DFT results

* Bi₃O₁₂SbW₂ [P1]: r2SCAN mean Bader charge (Bi) 2.01 e, mean Bader charge (W) 3.11 e, mean Bader charge (Sb) 2.01 e, mean Bader charge (O) -1.19 e
* LiMn₂O₁₀P₃ [P2₁/m]: r2SCAN+U mean Bader charge (Li) 0.92 e, mean Bader charge (Mn) 1.62 e, mean Bader charge (P) 3.88 e, mean Bader charge (O) -1.58 e
* Ba₂CaPt₄Sn₃ [P4̄m2]: r2SCAN mean Bader charge (Ba) 1.30 e, mean Bader charge (Ca) 1.33 e, mean Bader charge (Pt) -1.26 e, mean Bader charge (Sn) 0.37 e
* AlPd₅Y₃ [Imma]: r2SCAN mean Bader charge (Y) 1.74 e, mean Bader charge (Pd) -1.37 e, mean Bader charge (Al) 1.62 e
* AgGa₅Mg₂ [I4/mmm]: r2SCAN mean Bader charge (Mg) 1.54 e, mean Bader charge (Ag) -0.55 e, mean Bader charge (Ga) -0.51 e
* Fr₂P₂Sn [Ibam]: r2SCAN+rVV10 mean Bader charge (Fr) 0.75 e, mean Bader charge (Sn) 0.91 e, mean Bader charge (P) -1.21 e
* AsSiTe₂Y₄ [P2/m]: r2SCAN+rVV10 mean Bader charge (Y) 1.74 e, mean Bader charge (Si) -2.17 e, mean Bader charge (As) -1.94 e, mean Bader charge (Te) -1.42 e
* Na₆Zn(SO₄)₄·2H₂O [P1̄]: r2SCAN mean Bader charge (Na) 0.91 e, mean Bader charge (Zn) 1.45 e, mean Bader charge (H) 0.64 e, mean Bader charge (S) 4.06 e, mean Bader charge (O) -1.43 e
* HfTiMn [Imma]: r2SCAN mean Bader charge (Hf) 0.79 e, mean Bader charge (Ti) 0.44 e, mean Bader charge (Mn) -1.23 e
* Ti2Pt3Cu4 [C2/m]: r2SCAN mean Bader charge (Ti) 1.58 e, mean Bader charge (Pt) -1.01 e, mean Bader charge (Cu) -0.03 e
* Ga₃SZr₅ [P6₃/mcm]: r2SCAN mean Bader charge (Zr) 1.27 e, mean Bader charge (Ga) -1.62 e, mean Bader charge (S) -1.50 e
* Mg₁₁YZn [C2/m]: r2SCAN mean Bader charge (Y) 1.34 e, mean Bader charge (Mg) 0.75 e, mean Bader charge (Zn) -4.99 e